[HSE06 ΔSCF on r2SCAN+rVV10 geometries] hydroxylated wurtzite ZnO(0001) (5.6 bridging OH/nm²), N atom (in C4H13N2OSn; bonded to 2 C and Sn, and to Zn of the surface) of the adsorbed product of the step O-Sn(NMe2)3* + H2O → O-Sn(NMe2)2(OH)* + HNMe2 (earlier: Sn(NMe2)4 binds at O-H and loses NMe2 as HNMe2), at a coverage of 0.92/nm² (remark: not checked against measurements; the slab has an unscreened polarization field; the product may have lower forms): XPS chemical shift of N 1s relative to nitrogen bonded to 2 C and Sn in gaseous tetrakis(dimethylamino)tin = -2.01 eV
[PBEsol ΔSCF on r2SCAN+rVV10 geometries] clean InP(110) surface, N atom (bonded to 2 C and Si) of intact adsorbed SiMe2(NMe2)2, at a coverage of 0.68/nm² (remark: not checked against measurements): N 1s binding energy shift relative to N bonded to 2 C and one Si in gas-phase SiMe2(NMe2)2 = 0.01 eV
[r2SCAN ΔSCF on r2SCAN+rVV10 geometries] clean amorphous Al2O3, N atom (bonded to 2 H and C, and to Al of the surface) of intact adsorbed aniline, at a coverage of 0.90/nm² (remark: not checked against measurements; one small patch, and a learned potential made the glass): N 1s XPS chemical shift vs. N bonded to 2 H and C in gas-phase aniline (C6H5NH2) = 1.96 eV, initial-state part of the N 1s shift (relative to N bonded to 2 H and C in gaseous aniline) = 2.71 eV, final-state (screening) part of the N 1s shift (relative to N bonded to 2 H and C in gaseous aniline) = -0.75 eV
[PBEsol ΔSCF on HSE06 geometries] Si3N4/Al0.25Ga0.75N (polar faces), N atom (bonded to 2 Si at 1.66 to 1.71 Å with an angle of 151°; 2.8 Å from the defect's centre; 1.4 Å into the amorphous Si3N4 from the interface at the N face (000-1) of Al0.25Ga0.75N) at an N dangling bond (backed by two Ga and one Al) (charge -1; 0.7 Å into the Al0.25Ga0.75N from the interface at the N face (000-1) of Al0.25Ga0.75N) in a stack (remark: atoms' shifts narrowly missed their lab check; one small model of the interface; the defect has rebonded away from its first site): EB(N 1s, with defect) − EB(N 1s, same atom without defect) = -0.66 eV, N 1s core-level shift in the initial-state approximation, with respect to the same atom in the absence of the defect = -0.63 eV, final-state contribution to the N 1s core-level shift relative to the same atom without the defect = -0.03 eV
[r2SCAN ΔSCF on r2SCAN+rVV10 geometries] Mo(110) surface with a 1/2 ML (2×1) oxygen overlayer in threefold sites, N atom (in C2H6N; bonded to 2 C, and to 2 Mo of the surface) of reacted HfCp(NMe2)3 (split into C9H17HfN2 (on Mo and O) and C2H6N (on Mo)), at a coverage of 0.89/nm² (remark: not checked against measurements; other products may be lower): core-level N 1s binding-energy shift (relative to N bonded to 2 C and Hf in gaseous HfCp(NMe2)3, a mean over 3 such atoms, after adding the adsorbate-free surface's work function) = 0.55 eV, initial-state part of the N 1s shift (relative to N bonded to 2 C and Hf in gaseous HfCp(NMe2)3, a mean over 3 such atoms, after adding the adsorbate-free surface's work function) = 2.91 eV, final-state (screening) part of the N 1s shift (relative to N bonded to 2 C and Hf in gaseous HfCp(NMe2)3, a mean over 3 such atoms, after adding the adsorbate-free surface's work function) = -2.36 eV
[PBEsol ΔSCF on r2SCAN+rVV10 geometries] pristine (010) facet of Pnma NiSi (smallest lattice constant b), N atom (bonded to 2 C and Hf, and to Ni of the surface) of intact adsorbed Hf(NEtMe)4, at a coverage of 0.44/nm² (remark: not checked against measurements; the thin slab distorts; the surface is metastable, as it has a lower form): core-level N 1s binding-energy shift (relative to N bonded to 2 C and Hf in gaseous Hf(NEtMe)4, after adding the adsorbate-free surface's work function) = 0.72 eV
[HSE06 ΔSCF] SiO2/GaN(1-100) interface, N atom (bonded to 1 Si at 1.78 Å and 3 Ga at 1.89 to 1.99 Å; 1.9 Å from the defect's centre; 0.9 Å into the GaN from the interface) at a Ga dangling bond (backed by three N) (charge +1; 1.0 Å into the GaN from the interface) in a stack (remark: atoms' shifts narrowly missed their lab check; one small model of the interface): EB(N 1s, with defect) − EB(N 1s, same atom without defect) = 1.12 eV
[PBEsol ΔSCF on r2SCAN+rVV10 geometries] (0001) face of ruthenium with 25% of its hcp hollows filled by oxygen in a 2×2 superstructure, N atom (bonded to 2 C and Hf; N-C 1.45 to 1.46 Å, N-Hf 2.06 Å) of intact adsorbed Hf(NEt2)4, at a coverage of 0.57/nm² (remark: not checked against measurements; a charge-transfer final state, so the main line may lie higher): core-level N 1s binding-energy shift (relative to N bonded to 2 C and Hf in gaseous Hf(NEt2)4, after adding the adsorbate-free surface's work function) = -0.14 eV
[PBEsol ΔSCF on HSE06 geometries] Si(001)–Si4O5N2 interface, N atom (bonded to 3 Si at 1.70 to 1.77 Å; 2.5 Å from the defect's centre; 0.4 Å into the amorphous Si4O5N2 from the interface) at an O vacancy with added NH (charge 0; 0.2 Å into the amorphous Si4O5N2 from the interface) in a stack (remark: atoms' shifts narrowly missed their lab check; one small model of the interface): EB(N 1s, with defect) − EB(N 1s, same atom without defect) = 0.21 eV, N 1s core-level shift in the initial-state approximation, with respect to the same atom in the absence of the defect = 0.27 eV, final-state contribution to the N 1s core-level shift relative to the same atom without the defect = -0.06 eV
[PBEsol ΔSCF on r2SCAN geometries] wurtzite GaN in P63mc, Li on Ga's site next to Sc on Ga's site, charge -2, atom: N with 2 Ga at 1.87 Å, 1 Sc at 1.98 Å and 1 Li at 2.04 Å, 2.0 Å from the defect (remark: such values missed their lab check): N 1s XPS chemical shift relative to the defect-free host = -2.11 eV
[r2SCAN ΔSCF on HSE06 geometries] Si(001)–Si2N2O interface, N atom (bonded to 3 Si at 1.69 to 1.79 Å; 4.5 Å from the defect's centre; 0.7 Å into the amorphous Si2N2O from the interface) at an N vacancy (charge -1; 3.2 Å into the amorphous Si2N2O from the interface) in a stack (remark: atoms' shifts narrowly missed their lab check; one small model of the interface): EB(N 1s, with defect) − EB(N 1s, same atom without defect) = -0.31 eV
[HSE06 ΔSCF on r2SCAN geometries] w-AlN, (V_N–Be_Al) defect complex, charge +2, atom: N with 1 Be at 1.70 Å and 3 Al at 1.87 to 1.90 Å, 1.7 Å from the defect (remark: such values missed their lab check): N 1s XPS chemical shift relative to the defect-free host = 0.64 eV
[HSE06 ΔSCF on r2SCAN geometries] sinoite (Si2N2O), (O_N–Al_Si) defect complex, charge 0, atom: N with 2 Si at 1.69 Å and 1 Al at 1.80 Å, 1.8 Å from the defect (remark: such values missed their lab check): N 1s XPS chemical shift relative to the defect-free host = -0.75 eV
[HSE06 ΔSCF on r2SCAN+rVV10 geometries] (2×1)-reconstructed Si(100) surface with each dimer atom capped by one F, N atom (in C8H24N4Ta; bonded to 2 C and Ta; N-C 1.44 to 1.45 Å, N-Ta 2.04 Å; one of 2 alike) of reacted Ta(NMe2)5 (split into C8H24FN4Ta (with F from the slab, with no bond to the surface) and C2H6N (on Si)), at a coverage of 0.85/nm² (remark: not checked against measurements; other products may be lower): N 1s binding energy shift with respect to N bonded to 2 C and Ta in gaseous pentakis(dimethylamido)tantalum, average of 5 such atoms = 0.23 eV
[r2SCAN ΔSCF on r2SCAN+rVV10 geometries] monoclinic HfO2(-111) hydroxylated to 2.3 bridged and 2.3 terminal OH groups/nm², N atom (in C12H30N4W; bonded to C and W) of reacted W(NtBu)2(NMe2)2 (turned into C12H31N4OW (with OH from the slab, on Hf and O)), at a coverage of 0.57/nm² (remark: not checked against measurements; other products may be lower): core-level N 1s binding-energy shift (relative to N bonded to C and W in gaseous W(NtBu)2(NMe2)2) = 0.41 eV, initial-state part of the N 1s shift (relative to N bonded to C and W in gaseous W(NtBu)2(NMe2)2) = 1.36 eV, final-state (screening) part of the N 1s shift (relative to N bonded to C and W in gaseous W(NtBu)2(NMe2)2) = -0.95 eV
[r2SCAN ΔSCF on r2SCAN+rVV10 geometries] bare (101) surface of anatase TiO2, N atom (bonded to 3 H, and to Ti of the surface) of intact adsorbed NH3, at a coverage of 0.86/nm² (remark: not checked against measurements): N 1s core-level shift with respect to N bound to 3 H atoms in gaseous NH3 = 0.36 eV, initial-state term of ΔEB(N 1s) relative to N attached to 3 H in NH3 gas = 2.30 eV, N 1s core-level shift minus its initial-state part, relative to N bonded to 3 H in gas-phase NH3 = -1.94 eV
[HSE06 ΔSCF] Al0.25Ga0.75N grown pseudomorphically on GaN(0001), N atom (bonded to 1 H at 1.01 Å, 1 Al at 1.91 Å and 2 Ga at 1.97 Å; bonded to the added H; 1.3 Å into the Al0.25Ga0.75N from the interface at the N face (000-1) of GaN) at interstitial H (charge +1; 2.3 Å into the Al0.25Ga0.75N from the interface at the N face (000-1) of GaN) in a stack (remark: atoms' shifts narrowly missed their lab check; one small model of the interface; the alloy is an ordered stand-in): EB(N 1s, with defect) − EB(N 1s, same atom without defect) = 1.31 eV
[RPBE ΔSCF on r2SCAN+rVV10 geometries] bare (111)-oriented copper surface, N atom (bonded to 2 C and Sb) of intact adsorbed Sb(NMe2)3, at a coverage of 1.14/nm² (remark: not checked against measurements): core-level N 1s binding-energy shift (relative to N bonded to 2 C and Sb in gaseous Sb(NMe2)3, after adding the adsorbate-free surface's work function) = -1.09 eV
[HSE06 ΔSCF on r2SCAN geometries] hexagonal La2O3, (N_O–F_O) defect complex, charge -2, on the O site with 6 La at 2.73 Å and the O site with 4 La at 2.37 to 2.45 Å, atom: N with 4 La at 2.26 to 2.44 Å, part of the defect (remark: such values missed their lab check): N 1s binding energy minus that of nitrogen substituting for oxygen in charge state -1 = -0.32 eV
[RPBE ΔSCF on r2SCAN+rVV10 geometries] bare (111)-oriented rhodium surface, N atom (bonded to H, and to 3 Rh of the surface) of intact adsorbed NH, at a coverage of 1.01/nm² (remark: not checked against measurements): XPS chemical shift of N 1s vs. N bonded to 3 H in NH3(g) (adsorbate-free surface work function added) = -2.83 eV
[PBEsol ΔSCF on r2SCAN+rVV10 geometries] Ge(100)-(2×1), with one H on each dimer atom, N atom (in C8H24N4Ta; bonded to 2 C and Ta; N-C 1.45 Å, N-Ta 1.95 Å) of the adsorbed product of the step Ge-H* + Ta(NMe2)5 → Ge-Ta(NMe2)4* + HNMe2, coverage 0.78 per nm² (remark: not checked against measurements; the product may have lower forms; less sure, as electrons probably drifted into a level that the hole pulls down): N 1s binding energy shift with respect to N bonded to 2 C and Ta in gaseous pentakis(dimethylamido)tantalum, average of 5 such atoms = 0.72 eV
[r2SCAN ΔSCF on r2SCAN+rVV10 geometries] (001)-oriented monoclinic ZrO2 after surface hydroxylation (7.5 × 10¹⁴ OH/cm² in bridging sites), N atom (in C8H26HfN4; bonded to H, 2 C and Hf; donating an H bond to O) of reacted Hf(NMe2)4 (turned into C8H26HfN4 (with H2 from the slab, on O)), at a coverage of 0.93/nm² (remark: not checked against measurements; other products may be lower): ΔEB(N 1s) vs. N bonded to 2 C and 1 Hf in Hf(NMe2)4(g) = 1.58 eV, initial-state contribution to ΔCEBE(N 1s) w.r.t. N bonded to 2 C and Hf in an isolated Hf(NMe2)4 molecule = 2.15 eV, core-hole screening contribution to the N 1s core-level shift with respect to N bound to 2 C and Hf in gas-phase TDMAH = -0.57 eV
[PBEsol ΔSCF on HSE06 geometries] Si3N4/GaN (polar faces), N atom (bonded to 2 Si at 1.65 to 1.66 Å with an angle of 142°; 3.3 Å from the defect's centre; 2.1 Å into the amorphous Si3N4 from the interface at the N face (000-1) of GaN) at an N vacancy (charge +1; 5.3 Å into the amorphous Si3N4 from the interface at the N face (000-1) of GaN) in a stack (remark: atoms' shifts narrowly missed their lab check; one small model of the interface; includes a wider rearrangement of the stack; atoms move off their sites; a bond of the stack has broken; includes this model's interface dipole): N 1s CLS vs. the mean BE in the defect-free GaN interior = -1.46 eV, ΔE_init(N 1s) relative to the mean binding energy inside defect-free GaN = -2.07 eV, contribution of final-state effects to the nitrogen 1s XPS peak shift from the mean position inside the GaN without the defect = 0.61 eV
[r2SCAN ΔSCF on r2SCAN+rVV10 geometries] bare (110)-oriented tungsten surface, N atom (bonded to 2 C and Ti, and to W of the surface; one of 3 alike) of intact adsorbed Ti(NMe2)4, at a coverage of 0.88/nm² (remark: not checked against measurements; at best metastable, as a reacted form is lower): N 1s binding energy shift with respect to N bound to 2 C and one Ti in gas-phase TDMAT (work function of the adsorbate-free surface added) = 0.72 eV, initial-state part of the N 1s shift (relative to N bonded to 2 C and Ti in gaseous Ti(NMe2)4, after adding the adsorbate-free surface's work function) = 2.73 eV, final-state (screening) part of the N 1s shift (relative to N bonded to 2 C and Ti in gaseous Ti(NMe2)4, after adding the adsorbate-free surface's work function) = -2.01 eV